Computed values

At the GFN1-xTB (tight binding) level, a two-dimensional crystal of WS₂ (in-plane εxx = εyy = -1%) shows a strain-induced change in total energy of 2.652 meV per atom and a mean in-plane 2D stress (positive = tensile) of -1.456 N/m. At the DFT-PBEsol level, Ti3InN (space group Pm-3m) (-1% biaxial strain in the (001) plane) shows a strain-induced change in total energy of 0.255 meV per atom and a direction-averaged in-plane stress σip (positive for tension) of -1.045 GPa. At the EAM (force field) level, Ta₅W₃ (space group P4/mmm) (-2.4% uniaxial deformation along [001], cell otherwise fixed) shows a strain-induced change in total energy of 10.33 meV per atom and a uniaxial tensile stress (negative in compression) of -8.155 GPa. At the PBEsol+D3 level, ordered Ga₀.₇₅Al₀.₂₅P₀.₅As₀.₅ (space group Fmm2) (biaxially strained by +1% in the (100) plane) shows a strain-induced change in total energy of 2.224 meV per atom and a direction-averaged in-plane stress σip (positive for tension) of 1.654 GPa. At the WC level, Cu₂HgTiS₄ (space group I4̄2m) (uniaxial strain ∥ [100]: +2.25%) shows a strain-induced change in total energy of 1.098 meV per atom and a uniaxial tensile stress (negative in compression) of 0.781 GPa. At the DFT-r2SCAN level, Li2PtH6 (space group Fm-3m) (-2% uniaxial strain along [110]) shows a strain-induced change in total energy of 0.644 meV per atom and a uniaxial tensile stress (negative in compression) of -1.394 GPa. At the HSE06+D3(BJ) level, Lu₂Br₅ (space group P2₁/m) (uniaxial strain ∥ [010]: -3%) shows a strain-induced change in total energy of 5.078 meV per atom and a uniaxial tensile stress (negative in compression) of -2.106 GPa. At the r2SCAN+D3(BJ) level, HfZrTiSe₆ (space group Cm) (uniaxial strain ∥ [100]: +2%) shows a strain-induced change in total energy of 3.295 meV per atom and a uniaxial tensile stress (negative in compression) of 2.252 GPa. According to PET-OMat-S (machine-learned potential), Ir₈Ge (space group I4/mmm) ((110) biaxial strain, ε∥ = +3%, ε⊥ = 0) has a strain-induced change in total energy of 44.87 meV per atom and a direction-averaged in-plane stress σip (positive for tension) of 15.11 GPa. At the WC level, H3GaNF3 (space group Aem2) (+2.25% biaxial strain in the (010) plane) shows a strain-induced change in total energy of 2.174 meV per atom and a direction-averaged in-plane stress σip (positive for tension) of 1.671 GPa. At the PET-OMat-S (machine-learned potential) level, ZrRuMnAl (space group F4̄3m) (uniaxial strain ∥ [001]: +1.6%) shows a strain-induced change in total energy of 1.435 meV per atom and a uniaxial tensile stress (negative in compression) of 1.903 GPa. At the GFN1-xTB (tight binding) level, TaW₇ (space group C2/m) (uniaxial strain ∥ [100]: -1.6%) shows a strain-induced change in total energy of 7.687 meV per atom and a uniaxial tensile stress (negative in compression) of -9.633 GPa. According to DFT-PBEsol, Au₃AgIn₃Sb₂ (space group I4̄m2) (biaxially strained by -3% in the (110) plane) (remark: doubtful) has a strain-induced change in total energy of 8.761 meV per atom. At the SevenNet-l3i5 (machine-learned potential) level, MnFe6Co (space group P4/mmm) (+1.5% uniaxial strain along [001]) shows a strain-induced change in total energy of 0.243 meV per atom and a uniaxial tensile stress (negative in compression) of 0.422 GPa. At the DFT-r2SCAN level, SnGe3Si10 (space group R3m) (+2% biaxial strain in the (0001) plane, other dimensions held) shows a strain-induced change in total energy of 10.80 meV per atom and a direction-averaged in-plane stress σip (positive for tension) of 3.932 GPa. According to GFN1-xTB (tight binding), Al2B6N5P3 (space group P3m1) (-1% uniaxial strain along [1-100]) has a strain-induced change in total energy of 0.834 meV per atom and a uniaxial tensile stress (negative in compression) of -2.970 GPa. According to EAM (force field), TiPt₇ (space group I4/mmm) (biaxially strained by +0.5% in the (001) plane) has a strain-induced change in total energy of 0.450 meV per atom and a direction-averaged in-plane stress σip (positive for tension) of 0.933 GPa. At the PET-OMAD-S (machine-learned potential) level, Hf₃Zr₃PdSb₂ (space group P6̄2m) (biaxially strained by +1.5% in the (0001) plane) shows a strain-induced change in total energy of 5.015 meV per atom and a direction-averaged in-plane stress σip (positive for tension) of 2.499 GPa. At the PET-OMat-S (machine-learned potential) level, CdMoF₆ (space group R3̄) ((0001) biaxial strain, ε∥ = +1.6%, ε⊥ = 0) (remark: doubtful: it relaxed to a cell whose proportions differ from the given one's by over 8%) shows a strain-induced change in total energy of 0.623 meV per atom and a direction-averaged in-plane stress σip (positive for tension) of 0.351 GPa. According to SevenNet-l3i5 (machine-learned potential), ordered LaTa₀.₅Nb₀.₅O₄ (space group C2) (biaxially strained by -2.25% in the (100) plane) has a strain-induced change in total energy of 7.653 meV per atom and a direction-averaged in-plane stress σip (positive for tension) of -4.107 GPa. At the MACE-MPA-0 (machine-learned potential) level, Mg₃Y₃Hg₃TlIn₂ (space group Imm2) (sheared by +0.75% between the [010] and [001] axes) shows a strain-induced change in total energy of 0.089 meV per atom and a shear stress of 0.159 GPa. At the EAM (force field) level, CoNi₄ (space group I4/m) (sheared by +4.5% between the [110] and [001] axes) shows a strain-induced change in total energy of 8.310 meV per atom and a shear stress of 5.357 GPa. According to PET-OMAD-S (machine-learned potential), PdAg2Cu3Sn6 (space group P3m1) (+1% uniaxial strain along [0001]) has a strain-induced change in total energy of 0.616 meV per atom and a uniaxial tensile stress (negative in compression) of 0.948 GPa. According to rev-vdW-DF2, montroydite (HgO) (space group Pnma) (-1.6% biaxial strain in the (010) plane) has a strain-induced change in total energy of 3.385 meV per atom and a direction-averaged in-plane stress σip (positive for tension) of -1.981 GPa.